First-principles data

* Au₅AgPtCd in Immm: HSE06 density of states N(E) averaged over approximately EF ± 0.4 eV 0.264 states/eV per atom, polycrystalline shear modulus in the Voigt-Reuss-Hill approximation 26.59 GPa, E_VRH 75.05 GPa, highest Gamma-point phonon wavenumber of the calculated cell 162.8 cm-1, ΔH_mix relative to Pt₂AgAu₅ (I4/mmm) and Cd₂AgAu₅ (I4/mmm) -2.254 meV atom⁻¹, Poisson's ratio (Hill) 0.411
* Hf3Ta2NbC6 in P-3m1, on the lattice of Ti3Ta2NbC6: rSCAN density of states N(E) averaged over approximately EF ± 0.4 eV 0.239 states/eV per atom
* MoWTi₂S₂Se₆ in Pmm2, -2% biaxial strain in the (010) plane: r2SCAN density of states N(E) averaged over approximately EF ± 0.4 eV 0.472 states/eV per atom
* Sr3Ca3Pt3Ag2Au in C2, -1.2% biaxial strain in the (100) plane: r2SCAN density of states N(E) averaged over approximately EF ± 0.4 eV 0.383 states/eV per atom, strain energy 2.451 meV atom⁻¹, average in-plane stress (tensile positive) -1.275 GPa
* In3GaSb2As6 in P3m1: AM05 density of states N(E) averaged over approximately EF ± 0.4 eV 0.176 states/eV per atom
* Mn₂AsPSe₈ in P1̄: HSE06 density of states N(E) averaged over approximately EF ± 0.4 eV 0.245 states/eV per atom, degree of spin polarisation around EF 10.49 %, largest atomic spin magnetic moment 3.512 μ_B
* Ga₅AlCo₄Ir₂ in I4/mmm: WC density of states N(E) averaged over approximately EF ± 0.4 eV 0.462 states/eV per atom, degree of spin polarisation around EF 12.47 %, largest atomic spin magnetic moment 0.293 μ_B
* In₄TaHf in P4/mmm: rev-vdW-DF2 density of states N(E) averaged over approximately EF ± 0.4 eV 0.503 states/eV per atom
* PtMo₂HfS₈ in C2/m: r2SCAN density of states N(E) averaged over approximately EF ± 0.4 eV 0.495 states/eV per atom, polycrystalline shear modulus in the Voigt-Reuss-Hill approximation 29.44 GPa, E_VRH 73.98 GPa, Poisson's ratio (Hill) 0.257, longitudinal wave speed cL in a polycrystal 4.002 km/s, vt (polycrystal) 2.290 km/s
* Mg2GaGe in C2: HSE06 density of states N(E) averaged over approximately EF ± 0.4 eV 0.170 states/eV per atom
* rocksalt vanadium(IV) carbide: MS-B86bl density of states N(E) averaged over approximately EF ± 0.4 eV 0.545 states/eV per atom
* MnAsSe₄ in P1̄: r2SCAN+rVV10 density of states N(E) averaged over approximately EF ± 0.4 eV 0.302 states/eV per atom, degree of spin polarisation around EF 10.73 %, largest atomic spin magnetic moment 3.152 μ_B